Calculated properties

Formula  Space group  Case  Method  Result  measured
La₂ZnNiO₆  R3̄  (101̄4) facet, spin-paired calculation  r2SCAN  surface energy 1.28 J/m²  -
Ca₂Zr₃O₈  C2/m  neutral O vacancy, O-rich conditions  r2SCAN  formation energy 7.00 eV  -
YMg₂Pd₅  I4/mmm  -  r2SCAN  bulk modulus 120 GPa  -
DyRhSi  Pnma  (201) facet  r2SCAN  work function 3.63 eV  -
Sr₃(PO₄)₂  C2/c  -  r2SCAN  formation energy -3.13 eV per atom  Sr3(PO4)2 (R-3m): formation enthalpy = -4129 kJ/mol (298 K)
Mn₂FeAl₃  C2/m  spin-paired calculation  r2SCAN  computed band gap 0.00 eV  -
Mn6FeCo5  Immm  -  r2SCAN  bulk modulus 171 GPa  -
Y₄As₂O  I4/mmm  -  r2SCAN  formation energy -1.70 eV per atom  -
KCu₂AsS₃  P1̄  -  r2SCAN  static permittivity that screens a point charge 11.1  -
La₃₁Bi  Pm3̄m  -  r2SCAN  magnetic moment 0.00 μB per atom  -
LuGaN₂  Pna2₁  (100) facet  r2SCAN  ionization energy 4.02 eV  -
LuPt2Cu3  R3m  (01-12) surface  r²SCAN+rVV10  surface energy 2.07 J/m²  -